Calculated properties

GGA-PBEsol run on In4P3As (P3m1), (11-20) surface, 10.5 Å film finished: surface formation energy = 0.57 J/m^2
r²SCAN+D3(BJ)-ATM run on ZrCu₃ (C2/m, No. 12) finished: DOS near EF (about ±0.4 eV) = 0.821 states/eV per atom
HSE06 run on Nb₅Si₃ (pentaniobium trisilicide) (Fmmm, No. 69), Co substituting for Si (Co_Si) (site 1 of 3), 1-in-12 replacement finished: DOS near EF (about ±0.4 eV) = 0.327 states/eV per atom
PET-OMat-S (machine-learned potential) run on Mg₄Au₂Ag₃ (P3̄m1, No. 164), neutral Au vacancy (V_Au), 36-atom cell, μi = μi(pure element) finished: energy of formation = 1.55 eV
HSE06 run on VW₄Si₁₀ (010) surface (Fmmm, No. 69), film 7.8 angstroms in thickness (remark: doubtful: it includes the strain energy of another functional's geometry) finished: surface formation energy = 2.77 J/m^2
r²SCAN run on MgVO3 (Cmcm), Ga substituting for Mg, 1 in 6 finished: M_tot per cell = 7 μB, maximum site-projected spin moment = 1.418 μB
HISS run on In6NPAs4 (Pm), neutral In vacancy (site 1 of 6), 24-atom cell (remark: doubtful) finished: M_tot per cell = 1 μB
r²SCAN+D3(BJ) run on Cs2NaLi3As2 (Pm), Hg substituting for Na, 1 in 4 finished: computed max. energy gap near EF = 0.334 eV, computed energy gap between occupied and unoccupied states = 0.090 eV